{"formula": "Ni2Si", "sg": "Pnma", "case": "Br trapped at a vacancy of Si, Br in 10-fold Ni coordination", "xc": "PBEsol on rescaled r2SCAN geometries", "remark": "not checked against measurements; the whole cell distorts with the interstitial, so it may depend much on the cell's size; the small cell strains the interstitial, raising its energy", "ZPE-uncorrected E_bind(Br_i–vacancy) with attraction taken as positive [eV]": 5.27, "Br–vacancy binding energy (relative to interstitial Br, positive for attraction, with r2SCAN ZPE correction) [eV]": 5.28}